Calculations on O$_{2}$* → 2 O* on acac-precovered Ir(111) (1.9 acac/nm²) (1.61 nm² cell, acac: acetylacetonate) with optB88-vdW//rev-vdW-DF2 (remark: not checked against measurements; an adsorbed state may be short-lived) yield a Δ$_{r}$E for separately adsorbed species of -2.10 eV.
Calculations on the reaction Ru(EtCp)(dmpd)* → Ru(CH3C(CH2)CHC(CH2)CH2)(EtCp)* + H* on Ru(10-15) (dmpd: 2,4-dimethylpentadienyl) with r2SCAN+rVV10//rev-vdW-DF2 (remark: this method puts whole depositions too far uphill) yield a Δ$_{r}$E for separately adsorbed species of -1.41 eV.
Calculations on the surface step cyclo[CH(SiH$_{3}$)CHCHCHCH]* → (Cp)* + SiH$_{3}$* on the Ru/Si-terminated CsCl-type RuSi(110) surface with r2SCAN+rVV10//rev-vdW-DF2 (remark: not checked against measurements) yield a Δ$_{r}$E for separately adsorbed species of 0.28 eV.
With RPBE//rev-vdW-DF2, we obtain for *CH$_{3}$CH$_{2}$CH$_{2}$CH → *CH$_{3}$CH$_{2}$CH$_{2}$C + *H on the Al/Ni-terminated NiAl(110) facet (remark: not checked against measurements) a Δ$_{r}$E for separately adsorbed species of -0.37 eV.
Calculations on the reaction Si-H + H2 → Si-H + H2 of one molecule with one Si-H bond in hydrogenated amorphous silicon carbonitride (a-SiCN:H, 39 at.% H, Si$_{36}$N$_{22}$C$_{28}$H$_{54}$ cell) (at one 1.48 Å bond picked as typical, with the attacked Si bonded to 1 H, 1 N and 2 C, and the leaving H to 1 Si) with PBE0-D3(BJ) on r2SCAN+rVV10 geometries (remark: the same calculation in r2SCAN+rVV10 missed its lab check on reaction energies; the glass is a bond-switching model; an exchange, so it measures only a rearrangement of the glass) yield a ΔE$_{rxn}$ (vs. free molecule + empty glass, by-product removed to the gas phase, negative = favourable) of 0.00 eV.
With rev-vdW-DF2, we obtain for SiH$_{2}$F$_{2}$* dissociation to SiH$_{2}$F* + F* on Si-terminated IrSi(011) (cell axes ordered b < a < c) (remark: not checked against measurements) a Δ$_{r}$E for separately adsorbed species of -1.54 eV.
Calculations on the reaction Co(tmeda)* → Co* + tmeda* on Si-terminated CoSi2(111) precovered with 2.7 Co per nm² (1.12 nm² cell, tmeda: tetramethylethylenediamine) with rev-vdW-DF2 (remark: this method puts whole depositions too far uphill) yield a Δ$_{r}$E for separately adsorbed species of 0.03 eV.
Calculations on the reaction chain-C6* → 2 CCC* on Mo(110) (chain-C6: a chain of bare carbon atoms) with r2SCAN+rVV10//rev-vdW-DF2 (remark: not checked against measurements) yield a Δ$_{r}$E for separately adsorbed species of -0.11 eV.
With RPBE//r2SCAN+rVV10, we obtain for the reaction Br* + H* → HBr(g) (recombinative desorption) at two neighbouring atoms of a step's edge (Si-Br and Ge-H) on Si(001)-(2×1) with SB steps lacking rebonded edge atoms and H passivation away from the reaction site (4.73 nm² cell) (remark: not checked against measurements; a state with two lone dangling bonds may have a lower, spin-polarized form; its electronic state is in doubt) a ΔE$_{rxn}$ (separated products) of 2.22 eV.
With rev-vdW-DF2, we obtain for the reaction NH2N* → NH2* + N* on Mo/N-terminated β-Mo2N(001) (remark: not checked against measurements) a Δ$_{r}$E for separately adsorbed species of -1.78 eV.
Calculations on H atom transfer from adsorbed CH$_{3}$CH$_{2}$CH$_{3}$ to the Si-terminated Mo$_{3}$Si(110) surface, leaving CH$_{3}$CH$_{2}$CH$_{2}$* with RPBE//rev-vdW-DF2 (remark: not checked against measurements) yield a Δ$_{r}$E for separately adsorbed species of 0.48 eV.
With rev-vdW-DF2, we obtain for the elementary step *SiBr$_{2}$Cl$_{2}$ → *SiBr$_{2}$Cl + *Cl on tetragonal-phase MoSi$_{2}$(110) with mixed Mo/Si termination (remark: not checked against measurements) a Δ$_{r}$E for separately adsorbed species of -0.57 eV.
With rev-vdW-DF2//r2SCAN+rVV10, we obtain for the reaction O-H* + AlCl3 → O-AlCl2* + HCl on methylated a-SiO$_{2}$ representing SiOCH, with surface densities of 2.8 nm⁻² for Si-CH$_{3}$ and 1.4 nm⁻² for OH (1.45 nm² cell) (remark: not checked against measurements; one patch of a glass that a learned potential made; the slab may have a lower form) a reaction energy to the adsorbed products, relative to the separated reactants of -0.68 eV, an overall reaction energy, separated reactants to separated products of -0.23 eV and a by-product desorption energy of 0.45 eV.
Calculations on the reaction O-H* + Ru(EtCp)2 → O-Ru(EtCp)* + EtCpH (Ru(EtCp)2 = bis(ethylcyclopentadienyl)ruthenium) on hydroxylated m-ZrO$_{2}$(-111) slab carrying 4.5 bridging OH per nm² (1.33 nm² cell) with optB88-vdW//r2SCAN+rVV10 (remark: not checked against measurements) yield a reaction energy to the adsorbed products, relative to the separated reactants of -0.01 eV, an overall reaction energy, separated reactants to separated products of 1.67 eV, a ΔE, separated reactants → separated products, annealed surface of 1.08 eV and a by-product desorption energy of 1.68 eV.
Calculations on the reaction Ti(NH2)CpCl* → Ti(NH2)(Cp)* + Cl* on N/Ti-terminated TiN(100) with optB88-vdW//rev-vdW-DF2 (remark: this method puts whole depositions too far uphill) yield a Δ$_{r}$E for separately adsorbed species of 0.71 eV.
With r2SCAN on r2SCAN+rVV10 geometries, we obtain for the reaction Si-O + HCl → Si-Cl + H-O of one molecule with one Si-O bond in organosilica glass (SiCOH) with Si:CH3 = 3:2 (model composition Si$_{27}$C$_{18}$O$_{45}$H$_{54}$) (at one 1.64 Å bond picked for a low product, with the attacked Si bonded to 3 O and 1 C, and the leaving O to 2 Si at an angle of 140° to the bond) (remark: the same calculation in r2SCAN+rVV10 missed its lab check on reaction energies; the glass is a bond-switching model) a ΔE$_{r}$ with respect to the isolated gas molecule and the empty glass host (exothermic if < 0) of -0.01 eV.
With optB88-vdW//rev-vdW-DF2, we obtain for the reaction RhO(CH2CHCHCH2)* → Rh(CH2CHCHCH2)* + O* on Rh(111) (remark: this method puts whole depositions too far uphill) a Δ$_{r}$E for separately adsorbed species of -0.17 eV.
Calculations on Ta(CH$_{3}$OH)(CH$_{3}$O)$_{2}$(NH)* dissociation into Ta(CH$_{3}$O)$_{2}$(NH)* + CH$_{3}$OH* on the nitrogen-terminated (10-11) surface of ε-TaN with optB88-vdW//rev-vdW-DF2 (remark: this method puts whole depositions too far uphill) yield a Δ$_{r}$E for separately adsorbed species of -0.72 eV.
With r2SCAN+rVV10//rev-vdW-DF2, we obtain for the reaction Pt(Cp)* → Pt(cyclo[CCHCHCHCH])* + H* on Si-terminated PtSi(011) (axes b < a < c) (remark: this method puts whole depositions too far uphill) a Δ$_{r}$E for separately adsorbed species of -0.39 eV.
With r2SCAN+rVV10, we obtain for the reaction [I]* + Ru(EtCp)2 → EtCp* + [I]Ru(EtCp) (Ru(EtCp)2 = bis(ethylcyclopentadienyl)ruthenium) at a full inhibitor layer of iodoethane (bound by EtI → C2H5* + I*; 2.7 per nm²) on bare copper(111) (1.48 nm² cell) (remark: not checked against measurements) an overall reaction energy, separated reactants to separated products of 3.25 eV.
With optB88-vdW//rev-vdW-DF2, we obtain for the decomposition of adsorbed CH$_{3}$N to adsorbed CH$_{3}$ and adsorbed N on silicon-terminated HfSi(210) (indexed with b < c < a) (remark: not checked against measurements) a Δ$_{r}$E for separately adsorbed species of 0.27 eV.
Calculations on the reaction O-H* + MoCl5 → O-MoCl4* + HCl on amorphous Al$_{2}$O$_{3}$ with 7.2 OH/nm² (1.11 nm² cell) with r2SCAN+rVV10 (remark: not checked against measurements; one patch of a glass that a learned potential made; the slab has a lower form) yield a ΔE, separated reactants → separated products, annealed surface of -1.70 eV.
With optB88-vdW//rev-vdW-DF2, we obtain for the reaction CCHCHCHC* → CHCHCHC* + C* on Si-terminated ZrSi2(021) (axes c < a < b) (remark: not checked against measurements) a Δ$_{r}$E for separately adsorbed species of -0.53 eV.
Calculations on the Cl ligand transfer (C5H5)TiCl3(a) + AlH(CH$_{3}$)$_{2}$(a) → (C5H5)TiCl2(a) + AlH(CH$_{3}$)$_{2}$Cl(a) on the (110) face of Al$_{3}$Ti terminated by aluminum with rev-vdW-DF2 (remark: this method puts whole depositions too far uphill) yield a Δ$_{r}$E for separately adsorbed species of -0.98 eV.